Task: estimate the r2SCAN+rVV10 with HSE06 band edges result for orthorhombic GeS(100) on top of TiO₂(101) (P4₂/mnm).
Answer: valence band discontinuity ΔE_v (positive if higher in GeS) 2.42 eV and conduction band discontinuity ΔE_c (positive if higher in GeS) 0.736 eV

Task: estimate the r2SCAN with HSE06 band edges result for the W/GaP(110) interface (remark: this method failed a lab check: a barrier's change between two contacts on one III–V crystal; this method failed a lab check: a barrier's change between two nitrides or other such compounds on Si or Ge).
Answer: n-type SBH 1.10 eV and p-type SBH 1.14 eV

Q: What does r2SCAN+rVV10 give for CsCl-type PrHg(111) on a hexagonal Zn(0001) substrate?
A: The work of separation is 1.65 J/m^2, the shortest film–substrate distance is 2.78 Å and the contact potential is -0.341 eV.

Task: estimate the r2SCAN+rVV10 with HSE06 band edges result for trigonal BaMg₂Sb₂(0001) on top of zinc-blende ZnTe(110).
Answer: valence band discontinuity ΔE_v (positive if higher in BaMg₂Sb₂) 0.208 eV and conduction band discontinuity ΔE_c (positive if higher in BaMg₂Sb₂) -0.659 eV

Q: What does r2SCAN+rVV10 with HSE06 band edges give for cubic SrO(100) on top of zircon-type CaCrO₄(101)?
A: The valence band discontinuity ΔE_v (positive if higher in SrO) is 1.91 eV and the conduction band discontinuity ΔE_c (positive if higher in SrO) is 3.13 eV.

Task: estimate the r2SCAN+rVV10 with HSE06 band edges result for a hexagonal Zr(101̄1)/orthorhombic As₂SO₆(001) Schottky contact (remark: this method failed a lab check: a barrier's change between two metals on one substrate).
Answer: n-type SBH 1.94 eV and p-type SBH 3.78 eV

Q: What does r2SCAN+rVV10 give for X₁-La₂SiO₅(100) on an orthorhombic GeSe(100) substrate?
A: The work of separation is 0.675 J/m^2, the shortest film–substrate distance is 1.91 Å and the interfacial dipole is -1.69 eV.

Task: estimate the r2SCAN+rVV10 with HSE06 band edges result for a fcc Ag(100)/tetragonal Ba₂ZrO₄(001) Schottky contact (remark: this method failed a lab check: a barrier's change between two metals on one substrate).
Answer: n-type SBH 2.01 eV and p-type SBH 2.60 eV

Q: What does r2SCAN+rVV10 give for Re(0001) on MgF2(110) (rutile structure) (remark: this method failed a lab check: a work of adhesion's change between two substrates)?
A: The work of separation is 0.650 J/m^2, the interfacial work of adhesion (bounded above by 2γ of the metal) is 0.649 J/m^2 and the contact angle is 143 degrees.

Q: What does r2SCAN+rVV10 give for cubic Mo₃Ga(100) on a fcc Cu(100) substrate?
A: The work of separation is 3.90 J/m^2, the shortest film–substrate distance is 2.43 Å and the contact potential is 0.0960 eV.

Q: What does r2SCAN+rVV10 with HSE06 band edges give for hexagonal SrAgP(101̄0) on top of cubic GaAs(111)B, fit 2?
A: The valence band discontinuity ΔE_v (positive if higher in SrAgP) is 0.136 eV and the conduction band discontinuity ΔE_c (positive if higher in SrAgP) is -0.227 eV.

Task: estimate the r2SCAN+rVV10 with HSE06 band edges result for hexagonal MoS₂(0001) on top of cubic SrF₂(111).
Answer: valence band discontinuity ΔE_v (positive if higher in MoS₂) 3.80 eV and conduction band discontinuity ΔE_c (positive if higher in MoS₂) -3.82 eV

Q: What does r2SCAN+rVV10 give for tetragonal GeO₂(100) on a rhombohedral CdCN₂(011̄2) substrate?
A: The work of separation is 0.551 J/m^2, the shortest film–substrate distance is 1.97 Å and the interfacial dipole is 1.57 eV.

Task: estimate the r2SCAN+rVV10 result for sulvanite-type Cu₃VSe₄(110) on a tetragonal BaTiO₃(110) substrate, fit 2.
Answer: work of separation 0.862 J/m^2, shortest film–substrate distance 1.90 Å and interfacial dipole 0.314 eV

Q: What does r2SCAN+rVV10 with HSE06 band edges give for rhombohedral NiTiO₃(0001) on top of cubic InP(111)B?
A: The valence band discontinuity ΔE_v (positive if higher in NiTiO₃) is -1.51 eV and the conduction band discontinuity ΔE_c (positive if higher in NiTiO₃) is 1.27 eV.

Q: What does r2SCAN+rVV10 give for cubic ZrO₂(110) on a cubic MgSe(100) substrate?
A: The work of separation is 0.746 J/m^2, the shortest film–substrate distance is 2.00 Å and the interfacial dipole is -1.04 eV.

Task: estimate the r2SCAN+rVV10 result for P63/mmc Er(10-10) on C2/c SrGa4O7(100) (remark: this method failed a lab check: work of separation).
Answer: work of separation 4.82 J/m^2

Task: estimate the r2SCAN+rVV10 result for AlB2-type ThNi₂(101̄0) on an orthorhombic V₂B₃(111) substrate.
Answer: work of separation 4.42 J/m^2, shortest film–substrate distance 1.98 Å and contact potential -0.391 eV

Task: estimate the r2SCAN+rVV10 result for Ruddlesden-Popper Ca₃Ti₂O₇(100) on a cubic AlAs(110) substrate.
Answer: work of separation 1.15 J/m^2, shortest film–substrate distance 1.81 Å and interfacial dipole -3.79 eV

Task: estimate the r2SCAN+rVV10 result for YPO₄(100) with a Pd(111) overlayer (remark: this method failed a lab check: a work of adhesion's change between two substrates).
Answer: work of separation 0.840 J/m^2, interfacial work of adhesion (bounded above by 2γ of the metal) 0.841 J/m^2 and contact angle 124 degrees

Q: What does r2SCAN+rVV10 give for hexagonal WC(101̄0) on a hexagonal CuI(112̄0) substrate?
A: The shortest film–substrate distance is 1.98 Å and the interfacial dipole is 0.634 eV.

Q: What does r2SCAN+rVV10 give for cubic Laves phase PrPt₂(111) on a tetragonal PbTiO₃(100) substrate (remark: this method failed a lab check: work of separation)?
A: The work of separation is 2.75 J/m^2.

Task: estimate the r2SCAN+rVV10 with HSE06 band edges result for fluorite CaF₂(110) on top of cubic La₂Hf₂O₇(110).
Answer: valence band discontinuity ΔE_v (positive if higher in CaF₂) -2.38 eV and conduction band discontinuity ΔE_c (positive if higher in CaF₂) 1.21 eV

Task: estimate the r2SCAN+rVV10 result for fcc Cu(100) on a trigonal Cs₂PtC₂(112̄0) substrate (remark: this method failed a lab check: work of separation).
Answer: work of separation 1.05 J/m^2